Computed values

Ti5Si3 [I4/mcm] was studied in DFT-r2SCAN, where its cell parameter a equals 6.539 Å and its length of lattice vector c equals 11.45 Å.